According to r2SCAN, La3AuO6 (P2/m) has a bulk modulus of 122 GPa.